Calculated properties

Sc3C2 (R-3m); HSE06 (remark: doubtful: it includes the strain energy of another functional's geometry); energy relative to the P-3m1 structure: 8.00 meV/atom
La2O3 (R-3c); AM05; energy relative to the P-3m1 structure: 62.96 meV/atom
ScAgTe2 (P-4m2); LDA; energy relative to the P-3m1 structure: 77.45 meV/atom
MgZn2O3 (Imm2); optB88-vdW; energy relative to the P-3m1 structure: 8.99 meV/atom
SrAg2Se2 (R-3m); LDA (remark: doubtful: it includes the strain energy of another functional's geometry); energy relative to the P-3m1 structure: 72.38 meV/atom